Computed values

At the r²SCAN + T-matrix and Boltzmann transport level, an iron-on-gallium substitution in rhombohedral GaInO₄Zn (space group R3m, #160) (ordered structure, charge state +1, 4 unpaired electrons, phonon-carrier scattering neglected, defect concentration 1×10²⁰ cm⁻³, T = 300 K, RTA) (remark: this method missed its lab check on dopants that give free carriers; the defect's scattering is probably a little low; leaves out scattering by the defect's spin or reorientation; the change in the bonds probably reaches beyond the atoms calculated; the real, disordered material conducts heat much less well) shows a phonon frequency f_50 at 50% of the accumulated κ_ph of 1.7 THz and a phonon mean-free-path threshold below which 50% of heat conduction occurs of 190 nm.

At the PBEsol (partly with r²SCAN force constants) + T-matrix and Boltzmann transport level, N on As's site in zinc-blende InAs (space group F-43m) (neutral, 1e20 defects/cm³, 300 K, relaxation-time approximation) (remark: the same calculation in r2SCAN missed its lab check; the host's gap nearly or wholly closes in this functional) shows a phonon frequency f_50 at 50% of the accumulated κ_ph of 0.93 THz and a phonon mean-free-path threshold below which 50% of heat conduction occurs of 340 nm.

According to r²SCAN + T-matrix and Boltzmann transport, a lithium interstitial defect in cubic diamond (C) (BTE-RTA, T = 300 K, q = +1, n_def = 1e20 cm⁻³, carrier-phonon scattering not included) (remark: this method missed its lab check on dopants that give free carriers) has a phonon frequency f_50 at 50% of the accumulated κ_ph of 9.3 THz and a phonon mean-free-path threshold below which 50% of heat conduction occurs of 870 nm.

At the HSE06 (partly with r²SCAN force constants) + T-matrix and Boltzmann transport level, an arsenic-on-aluminum substitution in α-Al₂O₃ (BTE-RTA, T = 300 K, q = +2, n_def = 1e20 cm⁻³, carrier-phonon scattering not included) (remark: the same calculation in r2SCAN missed its lab check on dopants that give free carriers; the defect's scattering is probably a little low) shows a phonon frequency f_50 at 50% of the accumulated κ_ph of 4.2 THz and a phonon mean-free-path threshold below which 50% of heat conduction occurs of 56 nm.

According to PBEsol (partly with r²SCAN force constants) + T-matrix and Boltzmann transport, a magnesium interstitial defect in zinc-blende GeSi (space group F4̄3m, #216) (ordered structure, +2 charge state, defect concentration 1×10²⁰ cm⁻³, 300 K, RTA, electron-phonon scattering neglected) (remark: the same calculation in r2SCAN missed its lab check on dopants that give free carriers; the real, disordered material conducts heat much less well) has a phonon frequency f_50 at 50% of the accumulated κ_ph of 1.6 THz and a phonon mean-free-path threshold below which 50% of heat conduction occurs of 1000 nm.

According to r²SCAN + T-matrix and Boltzmann transport, a boron-on-nitrogen substitution in wurtzite AlN (1E20 defects/cm3 of charge +4, B shifted off its lattice site (interstitial-like, adjacent vacancy), no phonon scattering by carriers, single-mode RTA, 300 K) (remark: this method missed its lab check on dopants that give free carriers; the defect's scattering is probably a little low) has a phonon frequency f_50 at 50% of the accumulated κ_ph of 2.5 THz and a phonon mean-free-path threshold below which 50% of heat conduction occurs of 770 nm.

According to r²SCAN + T-matrix and Boltzmann transport, a carbon-on-oxygen substitution in rutile O₂Sn (1E20 defects/cm3 of charge +4, C shifted off its lattice site (interstitial-like, adjacent vacancy), no phonon scattering by carriers, single-mode RTA, 300 K) (remark: this method missed its lab check on dopants that give free carriers; the defect's scattering is probably a little low) has a phonon frequency f_50 at 50% of the accumulated κ_ph of 2.7 THz and a phonon mean-free-path threshold below which 50% of heat conduction occurs of 20 nm.

According to PBEsol (partly with r²SCAN force constants) + T-matrix and Boltzmann transport, an arsenic-on-gallium substitution in zinc-blende GaP (BTE-RTA, T = 300 K, q = +2, n_def = 1e20 cm⁻³, carrier-phonon scattering not included) (remark: the same calculation in r2SCAN missed its lab check on dopants that give free carriers; the defect's scattering is probably a little low) has a phonon frequency f_50 at 50% of the accumulated κ_ph of 1.8 THz and a phonon mean-free-path threshold below which 50% of heat conduction occurs of 730 nm.

At the r²SCAN + T-matrix and Boltzmann transport level, a magnesium interstitial defect in wurtzite GaN (space group P6₃mc, #186) (BTE-RTA, T = 300 K, q = +2, n_def = 1e20 cm⁻³, carrier-phonon scattering not included) (remark: this method missed its lab check on dopants that give free carriers; the defect's scattering is probably a little low) shows a phonon frequency f_50 at 50% of the accumulated κ_ph of 2.0 THz and a phonon mean-free-path threshold below which 50% of heat conduction occurs of 1200 nm.

At the r²SCAN + T-matrix and Boltzmann transport level, a boron-on-gallium substitution in α-Ga₂O₃ (space group R3̄c, #167) (neutral charge state, relaxed off-site B, defect density 1e20 cm^-3, relaxation time approximation at 300 K) (remark: this method missed its lab check; the change in the bonds probably reaches beyond the atoms calculated) shows a phonon frequency f_50 at 50% of the accumulated κ_ph of 2.4 THz and a phonon mean-free-path threshold below which 50% of heat conduction occurs of 68 nm.

According to HSE06 (partly with r²SCAN force constants) + T-matrix and Boltzmann transport, a nitrogen-on-arsenic substitution in cubic AsB (q = -1, S = 1/2, N relaxed off-site, no electron-phonon scattering, defect density 1e20 cm⁻³, RTA at 300 K) (remark: the same calculation in r2SCAN missed its lab check on dopants that give free carriers; leaves out scattering by the defect's spin or reorientation; from a small supercell, whose images affect the defect strongly) has a phonon frequency f_50 at 50% of the accumulated κ_ph of 2.7 THz and a phonon mean-free-path threshold below which 50% of heat conduction occurs of 350 nm.

At the HSE06 (partly with r²SCAN force constants) + T-matrix and Boltzmann transport level, a zirconium-on-indium substitution in zinc-blende InP (BTE-RTA, T = 300 K, q = +1, n_def = 1e20 cm⁻³, carrier-phonon scattering not included) (remark: the same calculation in r2SCAN missed its lab check on dopants that give free carriers; the defect's scattering is probably a little low) shows a phonon frequency f_50 at 50% of the accumulated κ_ph of 1.4 THz and a phonon mean-free-path threshold below which 50% of heat conduction occurs of 340 nm.

According to HSE06 (partly with r²SCAN force constants) + T-matrix and Boltzmann transport, Zn on Be's site in wurtzite BeO (space group P63mc) (neutral, 1e20 defects/cm³, 300 K, relaxation-time approximation) (remark: the same calculation in r2SCAN missed its lab check) has a phonon frequency f_50 at 50% of the accumulated κ_ph of 11 THz and a phonon mean-free-path threshold below which 50% of heat conduction occurs of 44 nm.

According to r²SCAN + T-matrix and Boltzmann transport, an arsenic-on-silicon substitution in 3C-CSi (space group F4̄3m, #216) (BTE-RTA, T = 300 K, q = +1, n_def = 1e20 cm⁻³, carrier-phonon scattering not included) (remark: this method missed its lab check on dopants that give free carriers; the defect's scattering is probably a little low; may not be converged in the phonon mesh) has a phonon frequency f_50 at 50% of the accumulated κ_ph of 2.9 THz and a phonon mean-free-path threshold below which 50% of heat conduction occurs of 980 nm.

According to r²SCAN + T-matrix and Boltzmann transport, an iron-on-indium substitution in cubic In₂O₃ (S6-symmetric In site, neutral, 5 unpaired electrons, 1e20 defects/cm³, 300 K, relaxation-time approximation) (remark: this method missed its lab check; leaves out scattering by the defect's spin or reorientation) has a phonon frequency f_50 at 50% of the accumulated κ_ph of 1.5 THz and a phonon mean-free-path threshold below which 50% of heat conduction occurs of 120 nm.

At the PBEsol (partly with r²SCAN force constants) + T-matrix and Boltzmann transport level, a bismuth-on-arsenic substitution in cubic AsGa (uncharged defects at 1E20/cm3, 300 K, relaxation-time approx.) (remark: the same calculation in r2SCAN missed its lab check) shows a phonon frequency f_50 at 50% of the accumulated κ_ph of 1.7 THz and a phonon mean-free-path threshold below which 50% of heat conduction occurs of 110 nm.

At the HSE06 (partly with r²SCAN force constants) + T-matrix and Boltzmann transport level, a nitrogen interstitial defect in zinc-blende BP (space group F4̄3m, #216) (BTE-RTA, T = 300 K, q = +1, n_def = 1e20 cm⁻³, carrier-phonon scattering not included) (remark: the same calculation in r2SCAN missed its lab check on dopants that give free carriers; from a small supercell, whose images affect the defect strongly) shows a phonon frequency f_50 at 50% of the accumulated κ_ph of 3.2 THz and a phonon mean-free-path threshold below which 50% of heat conduction occurs of 830 nm.

At the HSE06 (partly with r²SCAN force constants) + T-matrix and Boltzmann transport level, a fluorine interstitial defect in diamond-cubic Ge (BTE-RTA, T = 300 K, q = -1, n_def = 1e20 cm⁻³, carrier-phonon scattering not included) (remark: the same calculation in r2SCAN missed its lab check on dopants that give free carriers) shows a phonon frequency f_50 at 50% of the accumulated κ_ph of 1.3 THz and a phonon mean-free-path threshold below which 50% of heat conduction occurs of 680 nm.

According to HSE06 (partly with r²SCAN force constants) + T-matrix and Boltzmann transport, a lanthanum-on-silicon substitution in β-N₄Si₃ (1E20 defects/cm3 of charge -1, La shifted off its lattice site (interstitial-like, adjacent vacancy), no phonon scattering by carriers, single-mode RTA, 300 K) (remark: the same calculation in r2SCAN missed its lab check on dopants that give free carriers; the defect's scattering is probably a little low; this method makes the pure crystal's conductivity far too high) has a phonon frequency f_50 at 50% of the accumulated κ_ph of 3.9 THz and a phonon mean-free-path threshold below which 50% of heat conduction occurs of 100 nm.

According to HSE06 (partly with r²SCAN force constants) + T-matrix and Boltzmann transport, an iron-on-aluminum substitution in zinc-blende AlAs (space group F4̄3m, #216) (charge q = 0, 2S = 5, n_def = 1×10²⁰ cm⁻³, T = 300 K, BTE-RTA) (remark: the same calculation in r2SCAN missed its lab check; leaves out scattering by the defect's spin or reorientation) has a phonon frequency f_50 at 50% of the accumulated κ_ph of 1.9 THz and a phonon mean-free-path threshold below which 50% of heat conduction occurs of 280 nm.

According to r²SCAN + T-matrix and Boltzmann transport, a phosphorus interstitial defect in cubic BN (space group F4̄3m, #216) (BTE-RTA, T = 300 K, q = +3, n_def = 1e20 cm⁻³, carrier-phonon scattering not included) (remark: this method missed its lab check on dopants that give free carriers; the defect's scattering is probably a little low) has a phonon frequency f_50 at 50% of the accumulated κ_ph of 4.8 THz and a phonon mean-free-path threshold below which 50% of heat conduction occurs of 810 nm.

At the r²SCAN + T-matrix and Boltzmann transport level, a tin-on-zirconium substitution in monoclinic O₂Zr (uncharged defects at 1E20/cm3, 300 K, relaxation-time approx.) (remark: this method missed its lab check; the host's anharmonic force constants fit less well than usual) shows a phonon frequency f_50 at 50% of the accumulated κ_ph of 2.9 THz and a phonon mean-free-path threshold below which 50% of heat conduction occurs of 22 nm.

According to PBEsol (partly with r²SCAN force constants) + T-matrix and Boltzmann transport, zinc at a substitutional site in Si-I (charge q = 0, 2S = 2, n_def = 1×10²⁰ cm⁻³, T = 300 K, BTE-RTA) (remark: the same calculation in r2SCAN missed its lab check; leaves out scattering by the defect's spin or reorientation; rough, as its electronic state depends on the k-points) has a phonon frequency f_50 at 50% of the accumulated κ_ph of 1.4 THz and a phonon mean-free-path threshold below which 50% of heat conduction occurs of 1600 nm.

According to r²SCAN + T-matrix and Boltzmann transport, a cerium-on-magnesium substitution in periclase (MgO) (BTE-RTA, T = 300 K, q = +2, n_def = 1e20 cm⁻³, carrier-phonon scattering not included) (remark: this method missed its lab check on dopants that give free carriers; the defect's scattering is probably a little low) has a phonon frequency f_50 at 50% of the accumulated κ_ph of 6.3 THz and a phonon mean-free-path threshold below which 50% of heat conduction occurs of 20 nm.

According to HSE06 (partly with r²SCAN force constants) + T-matrix and Boltzmann transport, a hydrogen interstitial defect in B3 AlSb (BTE-RTA, T = 300 K, q = -1, n_def = 1e20 cm⁻³, carrier-phonon scattering not included) (remark: the same calculation in r2SCAN missed its lab check on dopants that give free carriers; the defect's scattering is probably a little low; rough, as an atom is too loosely held to be harmonic) has a phonon frequency f_50 at 50% of the accumulated κ_ph of 1.1 THz and a phonon mean-free-path threshold below which 50% of heat conduction occurs of 630 nm.

According to r²SCAN + T-matrix and Boltzmann transport, a nitrogen-on-oxygen substitution in wurtzite OZn (BTE-RTA, T = 300 K, q = -1, n_def = 1e20 cm⁻³, carrier-phonon scattering not included) (remark: this method missed its lab check on dopants that give free carriers; the defect's scattering is probably a little low) has a phonon frequency f_50 at 50% of the accumulated κ_ph of 2.2 THz and a phonon mean-free-path threshold below which 50% of heat conduction occurs of 110 nm.